DFT results

formula & space group & case & method & remark & semilocal ionisation energy [eV] & semilocal electron affinity [eV] & experiment \\
\hline
Al8SbAs7 & F-43m & (110) surface & r2SCAN & - & 5.38 & 4.00 & - \\
TiV2O4 & Fd-3m & (310) surface & r2SCAN+rVV10 & - & 3.65 & 2.83 & - \\
Mg2HgTe3 & Imm2 & (100) surface & r2SCAN+rVV10 & - & 5.82 & 4.13 & - \\
(0 1 0)-oriented AlCdSbTe surface & Pmn2₁, No. 31 & - & r2SCAN+rVV10 & - & 4.96 & 3.22 & - \\
GaSbO4 & Cmmm & (100) surface & r2SCAN+rVV10 & - & 8.38 & 6.47 & - \\
(1 0 1̄)-oriented MgSiO₃ surface & C2/c, No. 15 & atoms: as cut, against: GaN & r2SCAN & - & 9.74 & 4.72 & - \\
Zn4TeS3 & P-43m & (110) surface, against: ZnTe & r2SCAN+rVV10 & - & 5.90 & 4.21 & - \\
CaSnF6 & R-3 & (01-12) surface, atoms: as cut & r2SCAN+rVV10 & - & 10.88 & 4.28 & - \\
(011̄2)-oriented Y₂C₃N₆ surface & R3̄c, No. 167 & - & r2SCAN & - & 6.55 & 2.15 & - \\
(101̄4)-oriented dolomite-type MgSnB₂O₆ surface & - & atoms: as cut & r2SCAN & - & 7.69 & 2.96 & - \\
(0001)-oriented AlAsO₃ surface & R3̄, No. 148 & - & r2SCAN+rVV10 & - & 6.01 & 1.79 & - \\
(0 1 0)-oriented NbTiBiO₆ surface & Pna2₁, No. 33 & - & r2SCAN+rVV10 & - & 6.71 & 3.97 & - \\
Mg3ZnTe4 & I-42m & (110) surface & r2SCAN+rVV10 & - & 5.95 & 3.29 & - \\
K2HgSnSe4 & I-42m & (110) surface, atoms: as cut & r2SCAN+rVV10 & - & 3.08 & 1.14 & - \\
(0001)-oriented alpha-Bi₂Te₃ surface & - & - & r2SCAN+rVV10 & - & 5.20 & 4.50 & Bi2Te3 (R-3m): ionisation energy = 5.3 eV (photoemission threshold), electron affinity = 5.2 eV \\
(0001)-oriented BiY₃O₆ surface & R3̄, No. 148 & - & r2SCAN & about 0.5 eV more on a face of like energy & 3.80 & 0.65 & - \\
Cu2CdO4 & I41/a & (110) surface & r2SCAN & - & 6.66 & 6.08 & - \\
(0 1 0)-oriented ScHoO₃ surface & Pnma, No. 62 & - & r2SCAN+rVV10 & 4f levels left out & 4.14 & -0.99 & - \\
(1 0 0)-oriented CdBa₂As₂ surface & Cmc2₁, No. 36 & atoms: as cut & r2SCAN+rVV10 & - & 3.70 & 2.83 & - \\
MgZn2As2 & P-3m1 & (10-11) surface, against: InP & r2SCAN+rVV10 & - & 4.16 & 3.67 & - \\
(1 0 0)-oriented Bi₃CaO₆ surface & C2/c, No. 15 & - & r2SCAN+rVV10 & - & 4.04 & 2.66 & - \\
Ta2Sb4O11 & P-1 & (001) surface & r2SCAN & - & 4.96 & 1.83 & - \\
(1 0 2)-oriented chalcopyrite GaCuTe₂ surface & - & - & r2SCAN & - & 4.73 & 4.01 & - \\